Simulation summary

DFT (PBEsol) predicts that a (110)-oriented film of ordered Sc0.5In0.5N (thickness ≈ 9 Å, indexed as {100} in the underlying cubic cell) has an ionization energy of 3.88 eV.

DFT (PBEsol) predicts that triclinic ordered Si0.5Ge1.5As2O [#1] has a density ρ of 4.644 g/cc, an average nearest-neighbor distance of 2.023 Å, a lattice constant a of 6.102 Å, a b lattice parameter of 6.132 Å, a lattice constant c of 6.245 Å and a nearest-neighbor distance averaged over Si atoms of 1.656 Å.